Calculated properties

Compound, System, Functional, Remark, Energy of the heaped or upright form less the flat-lying form [eV]
a 3-atom Cu cluster on monolayer WS2, unreacted with the surface, rev-vdW-DF2, the same calculation in r2SCAN+rVV10 missed its lab check, -0.16
Mo_3 on α-cristobalite SiO2(101) with 4.9 F/nm², no reaction with the surface, r²SCAN+rVV10, this method missed its lab check; rests on an intact structure that is metastable against reacting with the surface; the flat form isn't level, 0.93
Ni_3 supported on hydroxylated α-Al2O3 (0001) with 15.3 bridging OH/nm², no reaction with the surface, DFT (PBEsol), the same calculation in r2SCAN+rVV10 missed its lab check; the flat form isn't level, -0.78
ZrN(100)-supported Rh_6 cluster (bare support), no reaction with the surface, RPBE, the same calculation in r2SCAN+rVV10 missed its lab check; the program warned about an electronic state, -0.66
a 4-atom Mg cluster on W(110), unreacted with the surface, r²SCAN+rVV10, this method missed its lab check, 1.70
adsorbed magnesium cluster of 3 atoms on single-layer WSe2, no reaction with the surface, rev-vdW-DF2, "the same calculation in r2SCAN+rVV10 missed its lab check; the program warned about an electronic state; the heaped form may be barely stable, or a saddle", 0.85
adsorbed Ru cluster of size n = 6 on Cu(100), no reaction with the surface, RPBE, the same calculation in r2SCAN+rVV10 missed its lab check, 0.28
6-atom W cluster on a free-standing MoS2 monolayer with 1/16 of the top-layer S atoms removed, no reaction with the surface, rev-vdW-DF2, the same calculation in r2SCAN+rVV10 missed its lab check; the flat form isn't level, -1.41
molybdenum cluster (n = 2) on a graphene support, no reaction with the surface, rev-vdW-DF2, the same calculation in r2SCAN+rVV10 missed its lab check, -0.06
"cluster of 6 Rh atoms on pristine, unpassivated wurtzite ZnO(10-10)", no reaction with the surface, rev-vdW-DF2, the same calculation in r2SCAN+rVV10 missed its lab check; rests on an intact structure that is metastable against reacting with the surface; the flat form isn't level, -0.54
"Ir_3/TiO2(110) (rutile, clean surface)", no reaction with the surface, rev-vdW-DF2, the same calculation in r2SCAN+rVV10 missed its lab check; depends on the slab's thickness, -0.02
"Cu_2/H:Ge(100)-(2×1), each dimer atom singly H-capped", no reaction with the surface, HSE06+D3(BJ)//r²SCAN+rVV10, the same calculation in r2SCAN+rVV10 missed its lab check; rests on an intact structure that is metastable against reacting with the surface, 0.47